r2SCAN+rVV10 predicts that the reaction B2H6(g) → BH3* + BH3(g) (dissociative adsorption) at two bonded surface atoms (bare Si and bare Si) on otherwise H-covered Si(110) (1.25 nm² cell) has a B–Si distance for the bond formed in the reaction, in the product of 2.26 angstrom.
r2SCAN meta-GGA gives substitutional Au on the Ta site in amorphous Ta₅₀Si₂₀N₃₀ (site-averaged) (remark: not checked against measurements; a learned potential made the glass; some hops differ from the host atom's; only 2 sites gave a value; sites were chosen for an easy hop of the host's atom) an impurity–vacancy binding energy with a neighboring V_Ta (positive values mean attraction) of 0.68 eV.
RPBE predicts that RuAl (Pm-3m) (in shear on (110) along [1-11], other stresses relaxed) (remark: past the first instability in r2SCAN) has a shear stress (true) at 21% applied shear strain of 15.4 GPa, a shear stress (true) at 24.5% applied shear strain of 16.1 GPa, a shear stress (true) at 26.2% applied shear strain of 15.9 GPa and a shear stress (true) at 28% applied shear strain of 14.9 GPa.
HSE06 hybrid DFT predicts that LaNi₂Si₂ (I4/mmm, #139) (r2SCAN-relaxed structure) has a specific Sharvin conductance, (001) plane of 0.674 ×10¹⁵ S/m², a specific Sharvin conductance, (100) plane of 0.605 ×10¹⁵ S/m², a specific Sharvin conductance, (110) plane of 0.582 ×10¹⁵ S/m², a specific Sharvin conductance, (101) plane of 0.655 ×10¹⁵ S/m² and a specific Sharvin conductance, (111) plane of 0.613 ×10¹⁵ S/m².
HSE06 hybrid DFT predicts that a phosphorus atom occupying a gallium lattice site in CuAu-I GaAlAs₂ (ordered alloy) has a r_min(P–As), charge state q = +2 of 2.37 angstrom, a magnitude of the P displacement from its lattice site for defect charge +2 of 0.01 angstrom, a r_min(P–As), charge state q = 0 of 2.34 angstrom, a magnitude of the P displacement from its lattice site for defect charge 0 of 1.35 angstrom, a r_min(P–As), charge state q = -1 of 2.37 angstrom and a magnitude of the P displacement from its lattice site for defect charge -1 of 1.16 angstrom.
LDA on r2SCAN+rVV10 geometries gives Mg_Zn–V_O complex at the 180° (21-30) domain wall in wurtzite ZnO (IDB* with kinks 2.5 u.c. apart, migration step = shift of the existing kinks, q = 0, r1 = (0.333, 0.667, 0), r2 = (0.333, 0.667, -0.5) (fractional, nonpolar parent cell), A_wall = 89 Å² per defect) (remark: not checked against measurements) a defect–wall interaction energy, with attraction counted as positive of 0.106 eV and a defect energy offset between the two domains, magnitude of 0.458 eV.
LAK on r2SCAN geometries predicts that an O atom (bonded to 1 Ga and 2 Zn at 1.79 to 1.93 Å) in a-GaZnO (Ga:Zn = 1:2) (melt-quench model no. 2, without defects) (remark: such values missed their lab check; a learned potential made the glass) has a ¹⁷O quadrupolar coupling constant C_Q of 4.38 MHz.
r2SCAN+rVV10 on r2SCAN geometries gives an extra Bi atom in organosilicate glass (SiCOH) with one methyl group to each Si (charge state q = 0, arithmetic mean over cells) (remark: not checked against measurements; the glass is a bond-switching model) a barrier to diffuse 10 Å from its lowest-energy site of 1.45 eV.
r2SCAN+rVV10 predicts that AsEt3 adsorbed on hydroxylated α-Al2O3(0001), with 15.3 bridging OH per nm² (undissociated, 0.73 molecules/nm²) has a closest-contact distance between adsorbate As and surface H atoms not bonded to each other of 2.59 angstrom.
PBE0-D3(BJ)/SMD//B3LYP-D4 with no outer waters gives the aqueous conversion of [WO2(HPO4)(H2PO4)(OH)(H2O)]²⁻ (distorted octahedral, singlet, ligand bound by 2 phosphoryl O, protonated at phosphoryl O ×3) to [WO2(H2PO4)(PO4)(H2O)]²⁻ (octahedral, singlet, ligand bound by 3 phosphoryl O, protonated at phosphoryl O ×2) (balanced by liquid water; ligand, in any protonation state: phosphate) (remark: not checked against measurements) a standard free energy change ΔG° at 25 °C of 14.4 kJ/mol.
PBE0-D3(BJ) predicts that the gas-phase reaction AsMe2(nPr) → AsMe2 + nPr has a reaction enthalpy for bond cleavage at 298 K of 253.9 kJ/mol and a reaction entropy at a temperature of 298 K and a pressure of 1 bar of 188 J/(mol K).
LC-ωPBE-D3(BJ)/SMD//B3LYP-D4 gives aqueous Si–N hydrolysis of the Si(NHSiH₃)F₂-NHSiH₃ cluster model of SiN_x with water as the attacking species (+3 explicit H2O, pure H2O, associative) (remark: this method missed its lab check) a Gibbs free energy of the reactant complex relative to the separated reactants at 25 °C of 21.1 kJ/mol, a Gibbs free energy change at 25 °C from the separated reactants to transition state 1 (Si-O bond-forming step) of 37.6 kJ/mol, a free energy of intermediate 1 (adduct) at 25 °C with respect to the separated reactants of 19.5 kJ/mol, a Gibbs energy ΔG of the 2nd intermediate (addition complex) relative to the infinitely separated reactants at 25 °C of 32.6 kJ/mol, a Gibbs energy of the third reaction intermediate (adduct) minus the summed Gibbs energies of the individual reactants at 25 °C of -1.6 kJ/mol and a ΔG_TS4 relative to the sum of the isolated reactants (Si-N scission, T = 25 °C) of 11.9 kJ/mol.